With r2SCAN meta-GGA, we obtain for three-coordinated Ge defect (2 × Ge, 1 × O neighbors) near the interface of Ge(001) with GeO2 (0.9 Å into the Ge from interface 1, total charge 0, reaction: Ge-H + NH3 → Ge-NH2 + H2) (remark: one path at one site in one model; the bonds that change differ from those named; an end point may not be fully relaxed; may include a change elsewhere in the stack; not checked against measurements) an E_final − [E(isolated neutral passivated site) + E(NH3, gas)] of -0.06 eV.